First-principles data

compound  space group  system  functional  remark  result
NiSn3  P63/m  (0001) surface, 5.9 Å film  HSE06  doubtful: it includes the strain energy of another functional's geometry  surface energy per unit area 0.46 J/m2
Cu₃AgHf₂P₄  Cm, monoclinic  -  r2SCAN  -  formation enthalpy -0.61 eV per atom